rhombohedral LaAlO3, Co substituting for Al (Co_Al), total magnetic moment 1 μB for q = +1 and 0 μB for q = 0 | HSE06 + one-dimensional multiphonon theory (remark: other routes probably dominate; such values missed their lab check badly, and real capture can be far faster) | hole capture cross section by direct multiphonon emission at 300 K for the defect in charge state 0 1.8e-17 cm² | hole capture cross section by direct multiphonon emission at 150 K for the defect in charge state 0 2.5e-17 cm² | hole capture cross section by direct multiphonon emission at 450 K for the defect in charge state 0 1.4e-17 cm² | nonradiative hole capture coefficient at 300 K, direct multiphonon emission, for a centre initially in charge state 0 1.3e-10 cm³/s | Ea(σp) near 300 K, q = 0 before capture -0.01 eV
GaN, Zn-vacancy pair (Zn_Ga–v_N), total magnetic moment 0 μB for q = +2 and 1 μB for q = +1 | HISS + one-dimensional multiphonon theory with HSE06 coupling (remark: one charge is never the lowest (negative U); other routes probably dominate; such values missed their lab check badly, and real capture can be far faster) | σn (direct multiphonon, 300 K, q = +2) 7.5e-20 cm²
rutile SnO2 (P42/mnm), Rh substituting for Sn (Rh_Sn), total magnetic moment 1 μB for q = 0 and 0 μB for q = -1 | r²SCAN + one-dimensional multiphonon theory with HSE06 coupling (remark: other routes probably dominate; such values missed their lab check badly, and real capture can be far faster) | σn (direct multiphonon, 300 K, q = 0) 1.4e-20 cm² | hole capture cross section by direct multiphonon emission at 300 K for the defect in charge state -1 7.4e-17 cm²
HfZrO4 (Pc), S on O's site, on the O site with 2 Hf + 1 Zr neighbours at a mean 2.11 Å, net spin 1 μB at charge +3 and 0 μB at charge +2, in a metastable form at charge +3 | HISS + one-dimensional multiphonon theory with HSE06 coupling (remark: one charge is never the lowest (negative U); the host also self-traps holes; such values missed their lab check badly, and real capture can be far faster) | hole capture cross section by direct multiphonon emission at 300 K for the defect in charge state +2 1.8e-18 cm²
BN (F-43m), vanadium substituting for B, total magnetic moment 2 μB for q = 0 and 3 μB for q = -1 | r²SCAN + one-dimensional multiphonon theory with HSE06 coupling (remark: such values missed their lab check badly, and real capture can be far faster) | σn (direct multiphonon, 300 K, q = 0) 8.6e-15 cm²
InGaZnO4 (P2/m), F-F pair (F_O–F_i), ordered cation arrangement, O site bonded to 2 Ga and 2 Zn at 1.99 Å on average, net magnetization 1 μB (q = +1), 0 μB (q = 0) | HSE06 + one-dimensional multiphonon theory (remark: other routes probably dominate; such values missed their lab check badly, and real capture can be far faster) | σn (direct multiphonon, 300 K, q = +1) 2.6e-17 cm² | σn (direct multiphonon, 150 K, q = +1) 8.3e-18 cm² | σn (direct multiphonon, 450 K, q = +1) 4.7e-17 cm² | direct multiphonon rate coefficient for electron capture at T = 300 K into the defect with initial charge q = +1 6e-10 cm³/s | activation energy of the electron capture cross-section near 300 K, charge state +1 0.04 eV
3C-SiC (F-43m), native C interstitial (C_i), total magnetic moment 0 μB for q = +2 and 1 μB for q = +1 | DD-r²SCAN + one-dimensional multiphonon theory with HSE06 coupling (remark: a lower electronic state was found; from an extrapolated curve; other routes probably dominate; such values missed their lab check badly, and real capture can be far faster) | σn (direct multiphonon, 300 K, q = +2) 3.4e-20 cm²
AlN, Mg-H pair (Mg_Al–H_i), total magnetic moment 1 μB for q = -1 and 0 μB for q = -2 | HSE06 + one-dimensional multiphonon theory (remark: one charge is never the lowest (negative U); the pair isn't bound at some charges; such values missed their lab check badly, and real capture can be far faster) | σn (direct multiphonon, 300 K, q = -1) 1.4e-18 cm² | σn (direct multiphonon, 150 K, q = -1) 2.1e-19 cm² | σn (direct multiphonon, 450 K, q = -1) 4.7e-18 cm² | direct multiphonon rate coefficient for electron capture at T = 300 K into the defect with initial charge q = -1 2.9e-11 cm³/s | activation energy of the electron capture cross-section near 300 K, charge state -1 0.08 eV
ZnO, C substituting for O (C_O), total magnetic moment 2 μB for q = 0 and 1 μB for q = -1 | r²SCAN + one-dimensional multiphonon theory with HSE06 coupling (remark: the carrier changes its orbital on the way; one charge would lose its carrier to a band; such values missed their lab check badly, and real capture can be far faster) | σn (direct multiphonon, 300 K, q = 0) 4.5e-20 cm²
monoclinic Ga2O3, Mg-vacancy pair (Mg_Ga–v_Ga), on two Ga sites with 4 and 6 O neighbours (mean bond lengths 1.84 and 2.00 Å, respectively), total moment 1 μB at q = +1 and 2 μB at q = 0, metastable geometry at q = +1 and 0 | r²SCAN + one-dimensional multiphonon theory with HSE06 coupling (remark: the same atoms are lower as another defect; may be a broken-symmetry spin state; one charge is never the lowest (negative U); the pair isn't bound at some charges; the carrier changes its orbital on the way; the host also self-traps holes; from an extrapolated curve; such values missed their lab check badly, and real capture can be far faster) | hole capture cross section by direct multiphonon emission at 300 K for the defect in charge state 0 2.1e-16 cm²
monoclinic HfO2 (P21/c), C on O's site next to Si on Hf's site, on the O site with 4 Hf neighbours at a mean 2.20 Å, net spin 1 μB at charge -1 and 0 μB at charge -2 | HSE06 + one-dimensional multiphonon theory (remark: one charge is never the lowest (negative U); such values missed their lab check badly, and real capture can be far faster) | σn (direct multiphonon, 300 K, q = -1) 1.1e-20 cm² | σn (direct multiphonon, 150 K, q = -1) 4.2e-22 cm² | σn (direct multiphonon, 450 K, q = -1) 1.1e-19 cm² | direct multiphonon rate coefficient for electron capture at T = 300 K into the defect with initial charge q = -1 1e-13 cm³/s | activation energy of the electron capture cross-section near 300 K, charge state -1 0.14 eV
alpha-Al2O3, Ta in an interstitial position (Ta_i), total magnetic moment 1 μB for q = +4 and 0 μB for q = +3 | HISS + one-dimensional multiphonon theory with HSE06 coupling (remark: the same atoms are lower as another defect; a lower electronic state was found; an unsure charge correction; one vibration describes it poorly; other routes probably dominate; depends on where the coupling is taken; such values missed their lab check badly, and real capture can be far faster) | σn (direct multiphonon, 300 K, q = +4) 4.8e-24 cm²
zinc-blende ZnSe (F-43m), vacancy of Se, net spin 1 μB at charge +1 and 0 μB at charge 0 | r²SCAN + one-dimensional multiphonon theory with HSE06 coupling (remark: one charge is never the lowest (negative U); one vibration describes it poorly; from an extrapolated curve; other routes probably dominate; such values missed their lab check badly, and real capture can be far faster) | hole capture cross section by direct multiphonon emission at 300 K for the defect in charge state 0 3.6e-17 cm²
Si, C-Na pair (C_Si–Na_i), total magnetic moment 0 μB for q = +1 and 1 μB for q = 0 | HISS + one-dimensional multiphonon theory with HSE06 coupling (remark: one charge is never the lowest (negative U); the pair isn't bound at some charges; one vibration describes it poorly; from an extrapolated curve; other routes probably dominate; such values missed their lab check badly, and real capture can be far faster) | σn (direct multiphonon, 300 K, q = +1) 2.2e-19 cm²
c-In2O3, Co substituting for In (Co_In), In site in a shell of 6 O, mean radius 2.18 Å, charge states +1 and 0 with net moments of 3 μB and 4 μB respectively, the +1 state being metastable | HISS + one-dimensional multiphonon theory with HSE06 coupling (remark: other routes probably dominate; such values missed their lab check badly, and real capture can be far faster) | σn (direct multiphonon, 300 K, q = +1) 8.3e-20 cm²
GaAs, As-H pair (As_Ga–H_i), total magnetic moment 0 μB for q = +1 and 1 μB for q = 0, metastable configuration at q = +1 | r²SCAN + one-dimensional multiphonon theory with HSE06 coupling (remark: one charge is never the lowest (negative U); other routes probably dominate; such values missed their lab check badly, and real capture can be far faster) | σn (direct multiphonon, 300 K, q = +1) 1.4e-18 cm² | hole capture cross section by direct multiphonon emission at 300 K for the defect in charge state 0 2.7e-20 cm²